La4In3Si (Pmm2) was studied in r2SCAN, where its ΔHf equals -0.66 eV atom⁻¹.

Ba2DyNpO6 (C2/m) was studied in r2SCAN, where its ΔHf equals -3.47 eV atom⁻¹.

CrCoRuSi (F-43m) was studied in r2SCAN, where its ΔHf equals -0.33 eV atom⁻¹.

β-BaAlF5 was studied in r2SCAN, where its ΔHf equals -4.07 eV atom⁻¹.

Y2ScPt9 (P4/mmm) was studied in r2SCAN, where its ΔHf equals -1.07 eV atom⁻¹.

La2MgNi3Ge4 (P-4m2) was studied in r2SCAN, where its ΔHf equals -0.68 eV atom⁻¹.

Within r²SCAN+U+rVV10, Cs2NiBr5 (I4mm) is found to have a ΔHf of -1.23 eV atom⁻¹.

Sc3NbAl8 (R3m) was studied in r2SCAN, where its ΔHf equals -0.49 eV atom⁻¹.

Within r²SCAN+rVV10, PdBr2 (C2/c) is found to have a ΔHf of -0.38 eV atom⁻¹. As measured, PdBr2 (monoclinic, P21/c) has a formation enthalpy of -107 kJ/mol.

Within r²SCAN+rVV10, V2Se9 (C2/c) is found to have a ΔHf of -0.47 eV atom⁻¹.

C8H9BrN2O4 (P-1) was studied in r²SCAN+rVV10, where its ΔHf equals -0.26 eV atom⁻¹.

La2Ni3RuP4 (P-4m2) was studied in r2SCAN, where its ΔHf equals -1.04 eV atom⁻¹.

NaCaVO4 (Cmcm) was studied in r2SCAN, where its ΔHf equals -2.77 eV atom⁻¹.

Within r2SCAN, Ti4NbMn5 (P4/mmm) is found to have a ΔHf of -0.10 eV atom⁻¹.

Sr2AcNpN4 (P2/m) was studied in r2SCAN, where its ΔHf equals -1.22 eV atom⁻¹.

Within r2SCAN, Mg3PtAl3Ge2 (P-62m) is found to have a ΔHf of -0.50 eV atom⁻¹.